Computed values

EAM (force field) run on cubic CoCu3 in No. 225 (remark: without LO-TO splitting) finished: highest optical phonon frequency at Γ = 238 cm^-1